DFT results

| crystal | symmetry | system | method | result |
|---|---|---|---|---|
| Cu2AlSb | Pmn2_1 | uniaxial strain ε = -1.5% along [001] | PBE | largest Al–ligand distance in the first coordination shell 2.654 Å; average Poisson strain 0.675 % |
| RhAl5 | Amm2 | - | PBEsol | largest Al–ligand distance in the first coordination shell 2.963 Å |
| CsLaAl2Ge2 | Pmm2 | +2.4% biaxial strain in the (001) plane | PBE | largest Al–ligand distance in the first coordination shell 2.720 Å; ε_zz (z normal to the (001) plane) -1.457 % |
| AlB3N4 | Pm | uniaxial strain ε = +1% along [100] | rev-vdW-DF2 | largest Al–ligand distance in the first coordination shell 1.965 Å; average Poisson strain -0.137 % |
| CoCuAl5 | Cm | +1.2% uniaxial strain along [010] | r2SCAN | largest Al–ligand distance in the first coordination shell 3.061 Å; average Poisson strain -0.273 % |
| eta2-AlCu | C2/m | -1.2% biaxial strain parallel to (100) | PBE | largest Al–ligand distance in the first coordination shell 3.068 Å; ε_zz (z normal to the (100) plane) 0.655 % |
| SrCaAl4Si4 | P2/m | -2% biaxial strain parallel to (001) | PBE | largest Al–ligand distance in the first coordination shell 2.603 Å; ε_zz (z normal to the (001) plane) 1.157 % |
| In2Al5 | C2/m | +1% biaxial strain parallel to (100) | LDA | largest Al–ligand distance in the first coordination shell 3.241 Å; ε_zz (z normal to the (100) plane) -0.925 % |
| Ti3Al5 | Pmmm | - | PBEsol | largest Al–ligand distance in the first coordination shell 2.923 Å |
| LaCu2AlO4 | C2/m | under 5 GPa pressure | PBEsol | largest Al–ligand distance in the first coordination shell 2.017 Å; relative change in volume ΔV/V_0 -3.963 % |
| In2AlP2Sb | Imm2 | +1% uniaxial strain along [001] | r2SCAN | largest Al–ligand distance in the first coordination shell 2.638 Å; average Poisson strain -0.332 % |
| InAl2P3 | Pmm2 | -3.6% biaxial strain parallel to (010) | PBE | largest Al–ligand distance in the first coordination shell 2.394 Å; ε_zz (z normal to the (010) plane) 2.582 % |
| InAl3P2As2 | Pm | +0.8% biaxial strain parallel to (001) | PBE | largest Al–ligand distance in the first coordination shell 2.495 Å; ε_zz (z normal to the (001) plane) -0.410 % |
| Al4PSb2As | Pmm2 | - | PBEsol | largest Al–ligand distance in the first coordination shell 2.628 Å |
| Ga2Al2SnO8 | C2/m | +2% biaxial strain parallel to (001) | PBEsol | largest Al–ligand distance in the first coordination shell 2.063 Å; ε_zz (z normal to the (001) plane) -1.216 % |
| Ga3AlP4 | Amm2 | -0.75% biaxial strain parallel to (001) | PBEsol | largest Al–ligand distance in the first coordination shell 2.355 Å; ε_zz (z normal to the (001) plane) 0.704 % |